DFT results

At the PET-OMat-S+D3(BJ) (machine-learned potential) level, AlNbO4 (space group I-4m2) shows a B_0 of 173 GPa.
At the PET-MAD-S 1.6+D3(BJ) (machine-learned potential) level, SrSF6 (space group C2, no. 5) shows a B_0 of 29 GPa.
At the hybrid DFT (HSE06) level, LiSePS (space group Pm, no. 6) shows a B_0 of 31 GPa.
According to DFT-PBEsol, TiW2CN2 (space group P3m1, no. 156) has a B_0 of 349 GPa.
At the GFN1-xTB (tight binding) level, HfW4Se10 (space group P-3m1, no. 164) shows a B_0 of 48 GPa.
At the DFT-PBEsol level, NiCuIn (space group Amm2, no. 38) shows a B_0 of 117 GPa.
According to EAM (force field), CuPd3Ni4 (space group R-3m, no. 166) has a B_0 of 140 GPa.
At the MACE-MPA-0 (machine-learned potential) level, Co4Si (space group I4/m, no. 87) shows a B_0 of 214 GPa.
According to PET-OMAD-S (machine-learned potential), calcite-type magnesium carbonate (external pressure of 15 GPa) has a B_0 of 179 GPa. When MgCO3 (R-3c) at ambient pressure is measured, the bulk modulus is 100 GPa.
According to MACE-MPA-0 (machine-learned potential), Nb5Ga (space group P2/m, no. 10) has a B_0 of 177 GPa.
According to DFT-PBEsol, NbSiC2 (space group R3m, no. 160) has a B_0 of 201 GPa.
At the PET-MAD-S 1.6 (machine-learned potential) level, HfTiMo2Si4 (space group Pm) (remark: doubtful: it relaxed to a cell whose proportions differ from the given one's by over 8%) shows a B_0 of 175 GPa.
At the DFT-PBEsol level, Sr2TiNbO6 (space group I4/m, no. 87) shows a B_0 of 179 GPa.
At the PET-OMat-S (machine-learned potential) level, Al2TeS (space group R3m) (remark: doubtful: it relaxed to a cell whose proportions differ from the given one's by over 8%) shows a B_0 of 17 GPa.
At the DFT-PBEsol level, NbTi3CN3 (space group P3m1, no. 156) shows a B_0 of 274 GPa.
According to PET-OMAD-S (machine-learned potential), CaMg3Se4 (space group Pm-3m) has a B_0 of 62 GPa.
According to MACE-MPA-0 (machine-learned potential), Ta2HfAl9 (space group Fmmm, no. 69) has a B_0 of 147 GPa.
At the DFT-PBEsol level, Y3ScO (space group Pm-3m) shows a B_0 of 72 GPa.
According to DFT (LDA), RbPdO6Br (space group P312, no. 149) has a B_0 of 68 GPa.
According to DFT-PBEsol, LaAuCu4 (space group F-43m) has a B_0 of 123 GPa.
According to DFT-PBEsol, Rb6OTe2 (space group P-3m1, no. 164) has a B_0 of 16 GPa.
At the DFT-PBEsol level, Ba2WMoO8 (space group I-4, no. 82) shows a B_0 of 63 GPa.
At the DFT-PBEsol level, TiAu2Cu (space group P4/mmm, no. 123) shows a B_0 of 157 GPa.
At the DFT-PBEsol level, LaLu2NO2 (space group P-3m1) shows a B_0 of 159 GPa.